1. amorphous In-Ga-Zn oxide (In:Ga:Zn = 5:1:6), Ga atom (bonded to 4 O at 1.82 to 1.86 Å), defect-free, quenched sample 3: HSE06 on r2SCAN geometries (remark: such values missed their lab check; a learned potential made the glass) gallium-71 quadrupolar coupling C_Q 12.5 MHz
2. polar orthorhombic (Pca21) HfO2 with Mo on 12.5% of the cation sites and compensating vacancies on 6.25% of the cation sites, stress-free, one quasi-random Hf26Mo4O64 cell: r2SCAN+rVV10 average Born effective charge of Mo 6.01 e, average Born effective charge of Hf 5.31 e, average Born effective charge of O -2.53 e
3. amorphous mixed oxide of indium, gallium and zinc in the atomic proportions 1:1:2, O atom (of a hydroxyl; neighbours Ga at 1.91 Å (which has 4 O), Zn at 2.00 Å (4 O); H at 0.968 Å; 0.97 Å from the defect) at interstitial H (charge +1; as a hydroxyl; nearest metals Ga at 2.4 Å, Zn at 2.5 Å, Ga at 3.2 Å, In at 3.3 Å and In at 3.6 Å): LAK on r2SCAN geometries (remark: such values missed their lab check; a learned potential made the glass; the sign means little, as η is near 1) C_Q(¹⁷O) -6.57 MHz, asymmetry parameter η of the electric field gradient tensor 0.93
4. anatase TiO2 (112) (bulk I41/amd, free-standing slab, 6 cation layers), H2O uptake: 3 per 29 Å² per face: r2SCAN on r2SCAN+rVV10 geometries (remark: the same calculation in r2SCAN+rVV10 missed its lab check) surface formation energy (mean of both faces, relative to the crystal and free H2O at 0 K) -0.63 J/m2, ΔE_ads per H2O vs. the bare slab (exothermic if negative) -0.982 eV
5. clean Cu(111), S atom (bonded to H and C, and to Cu of the surface) of intact adsorbed PhSH, surface coverage 1.14 nm⁻²: r2SCAN ΔSCF on r2SCAN+rVV10 geometries (remark: not checked against measurements) core-level S 2p3/2 binding-energy shift (relative to S bonded to H and C in gaseous PhSH, after adding the adsorbate-free surface's work function) -0.57 eV, initial-state part of the S 2p3/2 shift (relative to S bonded to H and C in gaseous PhSH, after adding the adsorbate-free surface's work function) 2.06 eV, final-state (screening) part of the S 2p3/2 shift (relative to S bonded to H and C in gaseous PhSH, after adding the adsorbate-free surface's work function) -2.63 eV
6. bare monoclinic HfO2(-111), ordered monolayer of the amine C10H6F17N (R-NH2 → RNH2*, R = 1H,1H,2H,2H-perfluorodecyl): rev-vdW-DF2 (remark: not checked against measurements; a small difference, which magnifies errors) energy change per molecule added on taking the packing density from 2.29 to 3.44 per nm² (negative if energy is released) -1.3 eV
7. Al-doped SiGe (F-43m, 7.3×10²⁰ cm⁻³, 3.12% of Ge sites substituted), ordered alloy, neutral dopants in a periodic supercell, undoped r2SCAN lattice parameters, without SOC: r²SCAN (remark: the same calculation in HSE06 missed its lab check) Drude effective mass for an equal density of holes in the rigid bands of the undoped host 0.317 m₀, unscreened plasma energy of the undoped host in the rigid-band approximation at the same hole concentration 1.78 eV
8. H2 on α-cristobalite SiO2(101) with 2.4 trimethylsiloxy and 2.4 OH groups per nm², non-dissociative adsorption, θ = 0.61 nm⁻²: r2SCAN+rVV10 (remark: one of several forms of this termination) shortest nonbonded H···O distance between adsorbate H and surface O 2.57 Å, maximum change in H–H bond length upon adsorption 0.005 Å
9. the reaction SiH2OC(CF3)(CHC(CF3)(O))* → hfac* + SiH2* on Rh(111), hfac: hexafluoroacetylacetonate: harmonic transition-state theory on optB88-vdW//rev-vdW-DF2 (remark: the same calculation in rev-vdW-DF2 missed its lab check on barriers; a bond is so stretched that an adsorbate may be little more than its pieces; only an estimate, as no saddle converged; a reactant or product has no intact minimum) log10 kb (s⁻¹ per site, unit coverages) at 300 °C 3.4
10. atomic H adsorbed on bare RuO2(110), coverage 0.85 per nm²: r2SCAN+rVV10 (remark: the slab's magnetism is unchecked; the slab's magnetism is probably much exaggerated) net Bader charge of the adsorbate 0.59 e, work function shift upon adsorption -0.46 eV, absolute Hirshfeld spin moment of the adsorbate 0.00 μB
11. Mo(NH3)Cl* → MoCl* + NH3* on the Mo/N-terminated β-Mo2N(001) surface: RPBE//rev-vdW-DF2 activation barrier relative to the adsorbed reactant 0.97 eV
12. zinc-blende GaP in F-43m, interstitial Cu, charge +1: r²SCAN on-site IFC of Cu (isotropic) 2.4 eV/Å²
13. amorphous Ta2O5 with 4.7×10¹⁴ OH/cm², H2O adsorbed on a full inhibitor layer of acetylacetone (enol) (bound by Hacac + OH* → C5H7O2* + H2O; 3.1 per nm²), in-plane cell area 1.27 nm²: optB88-vdW//r2SCAN+rVV10 (remark: r2SCAN+rVV10 missed its lab check on layers' densities and losses; one patch of a glass that a learned potential made; the slab has a lower form) molecular adsorption energy (negative if bound) -0.55 eV
14. O-deficient t-Hf0.5Zr0.5O2 (P42/nmc) with 1.56% of O sites vacant and uncompensated, epitaxially strained to the (111) plane of the polar phase at -2% biaxial strain, in its own lowest-energy orientation, single Hf16Zr16O63 SQS: r²SCAN (remark: the same calculation in r2SCAN+rVV10 missed its lab check; the tetragonal cell is distorted, and is tetragonal only on average) tr(ε^S)/3 (static, relative) 23.6, static permittivity normal to the film at fixed strain, with its fourfold axis at about 55° to the film's normal 19.4, lowest eigenvalue of the clamped static dielectric tensor 16.3, intermediate principal clamped static permittivity ε^S 22.7, largest principal low-frequency dielectric constant, clamped (fixed strain) 31.8
15. clean Mo(110), F atom (bonded to 3 Mo of the surface; one of 6 alike) of reacted SF6 (split into S (on Mo) and 6 × F (on Mo)), surface coverage 0.89 nm⁻²: r2SCAN+rVV10 (remark: other products may be lower) min. F-Mo bond length (to surface) 2.10 Å, longest F–Mo(surf) bond length 2.36 Å, height above the topmost non-hydrogen atom of the adsorbate-free surface 1.5 Å
16. monoclinic Hf0.5Zr0.5O2, space group P21/c, with Sc on 12.5% and Nb on 12.5% of cation sites, stress-free, Hf12Zr12Sc4Nb4O64 SQS supercell, one configuration: HSE (remark: not checked against measurements) mean optical dielectric constant 4.53
17. Au3Cd5 in I4/mcm, r2SCAN structure: HSE06 + Boltzmann transport with a constant mean free path (remark: not checked against measurements) transverse orbital magnetoresistance ratio averaged over three axes for field times mean free path of 100 T nm 3.8 %, transverse orbital magnetoresistance ratio averaged over three axes for field times mean free path of 1000 T nm 65 %, longitudinal orbital magnetoresistance Δρ/ρ at Bℓ = 100 T nm, averaged over three axes 2.8 %, longitudinal orbital magnetoresistance Δρ/ρ at Bℓ = 1000 T nm, averaged over three axes 41 %
18. tantalum triselenide (TaSe3) in P21/m, relaxed using the r2SCAN functional, b the shortest axis and c the longest: LAK + Boltzmann transport with a constant mean free path (remark: not checked against measurements; without dispersion, so weakly bound layers or chains may lie too far apart; its Fermi surface is small, so slight doping could change this greatly) transverse orbital magnetoresistance ratio averaged over three axes for field times mean free path of 100 T nm 2.9 %, transverse orbital magnetoresistance ratio averaged over three axes for field times mean free path of 1000 T nm 130 %, longitudinal orbital magnetoresistance Δρ/ρ at Bℓ = 100 T nm, averaged over three axes 0.63 %, longitudinal orbital magnetoresistance Δρ/ρ at Bℓ = 1000 T nm, averaged over three axes 13 %
19. the gas-phase ion-pair formation e⁻ + CH3CO → CO⁺ + CH3⁻ + e⁻, parent molecule: acetyl radical: ωB97M-V//ωB97X-D3(BJ) (remark: not checked against measurements) Eth (thermochemical, 0 K) 14.62 eV
20. 4H-carborundum in P63mc, Y_Si center, 4H polytype, charge 0, spin 1/2, on the quasi-cubic site of Si, about Cs symmetry, nucleus: Si with 4 C at 1.87 to 1.89 Å, 4.46 Å from the atom with the most spin, mean of 2 alike: r2SCAN on HSE06 geometries net unpaired spin inside the atomic Voronoi polyhedron 0.011 electrons
21. polar orthorhombic (Pca21) HfO2 with Al on 6.25% of the cation sites and F on 3.12% of the anion sites, stress-free, one quasi-random Hf30Al2O62F2 cell, uniform polarization reversal with the polar and spacer layers swapping roles: HSE06 on r2SCAN+rVV10 geometries (remark: not checked against measurements; may be too low, as this method's own top may lie elsewhere) ferroelectric switching energy barrier 33.7 meV per formula unit
22. bare Si(100), with buckled dimers (p(2×2)), band of the Hf-N stretch of N bonded to two C and Hf (mixed with the rock of CH3 bonded to C; skeletal bend at N bonded to two C and Hf; 2 modes per cell) at the reacting site after the step Hf(NEtMe)4 → Hf(NEtMe)3* + NEtMe*, 1.2 nm² cell: GGA-PBEsol (remark: not checked against measurements; the product may have lower forms; rough, from few k-points) in-plane IR intensity per cell (x + y) 74 km/mol
23. the gas-phase dissociative ionization e⁻ + HfOCl → HfO + Cl⁺ + 2 e⁻: ωB97M-V//ωB97X-D3(BJ) (remark: not checked against measurements) Eth (thermochemical, 0 K) 17.16 eV
24. dissociative electron ionisation of an isolated AsCl molecule (products: As, Cl⁺, 2 e⁻): B2GP-PLYP-D3(BJ)//ωB97X-D3(BJ) (remark: not checked against measurements) Eth (thermochemical, 0 K) 15.97 eV
25. gaseous Hf(OH)4, name: tetrahydroxohafnium: ωB97X-D3(BJ) center-to-ligand Hf-O separation 1.939 Å, smallest O–Hf–O valence angle 109 °, maximum bond angle θ(O-Hf-O) 110 °
26. ZnF2 (bulk) in P42/mnm, etch reaction ZnF2(s) + CH3OH(g) → ZnF(OCH3)(g) + HF(g): RPBE//r2SCAN+rVV10 (remark: only r2SCAN+rVV10 has a lab check's verdict) energy of the overall reaction per atom removed 1.66 eV
27. magnesium monoxide (MgO), Cl_O center, q = +1, defect density 1×10²⁰ cm⁻³, without phonon-carrier scattering: PBEsol (partly with r2SCAN force constants) + T-matrix and Boltzmann transport (remark: the same calculation in r2SCAN missed its lab check on dopants that give free carriers; the defect's scattering is probably a little low) κ_lat at 300 K with the defect modeled as a pure force-constant perturbation 43.7 W/(m K)
28. Se-doped InAs (F-43m, 2.8×10²⁰ cm⁻³, 1.56% of As sites substituted), regular array of uncharged dopant atoms, r2SCAN+rVV10-optimized cell of the undoped host, spin-orbit effects omitted: TASK on r2SCAN geometries (remark: not checked against measurements; the sampled k-points may miss some valleys) εF − εc for the undoped host with a jellium background at matched electron concentration 1.133 eV
29. the gas-phase dissociation RuH(PF3) → RuH + PF3: CCSD(T)//ωB97X-D3(BJ) (remark: not checked against measurements) energy required to break the bond at T = 0 K 2.13 eV
30. the gas-phase dissociative ionization e⁻ + SiH3(nPr) → SiH3 + nPr⁺ (rearranged) + 2 e⁻: CCSD(T)//ωB97X-D3(BJ) (remark: not checked against measurements) Eth (thermochemical, 0 K) 10.88 eV
31. an isolated pair of neutral Cu and Cs atoms, lowest electronic state found, relative to the separate atoms: scalar-relativistic Hartree-Fock (remark: not checked against measurements) interaction potential at an internuclear distance of 0.3 Å 9567.5 eV, interaction potential at an internuclear distance of 0.35 Å 6439.3 eV, interaction potential at an internuclear distance of 0.45 Å 3192.4 eV, interaction potential at an internuclear distance of 0.5 Å 2282.9 eV, interaction potential at an internuclear distance of 0.6 Å 1261.5 eV, interaction potential at an internuclear distance of 0.7 Å 745.9 eV
32. amorphous mixed oxide of indium, gallium and zinc in the atomic proportions 2:3:1, Ga atom (bonded to 5 O; 2.69 Å from the defect) at interstitial H (charge -1; as H on metal; nearest metals Zn at 1.6 Å, Ga at 2.6 Å, Ga at 2.7 Å, Ga at 3.1 Å and Ga at 3.1 Å): LAK on r2SCAN geometries (remark: such values missed their lab check; a learned potential made the glass; usually not the lowest form at this charge) gallium-71 quadrupolar coupling C_Q -17.8 MHz